formula  case  method  remark  length of the S–H bond [angstrom]  shortest S(adsorbate)–Zn(surface) bond length [angstrom]  maximum S–Zn bond distance to the substrate [angstrom]  z coordinate relative to the highest non-hydrogen atom of the slab without adsorbate [angstrom]
pristine wurtzite ZnO(10-10)  S atom (in SH; bonded to H, and to 2 Zn of the surface) of reacted H2S (split into SH (on Zn) and H (on O)), adsorbed at an areal density of 0.75/nm²  r2SCAN+rVV10  other products may be lower  1.35  2.34  2.43  1.9